Simulation summary

We ran r2SCAN on substitutional arsenic on the germanium site (As_Ge) (site 4 of 5) in orthorhombic PbGe7 (Pmm2, orthorhombic) (1/28 substitution) and found that its lattice constant a is 4.109 Å, its lattice constant b is 8.327 Å, its lattice constant c is 5.869 Å, its mean distance from the doped site to its 4 nearest neighbours is 2.634 Å and its change in volume per atom is 0.896 %.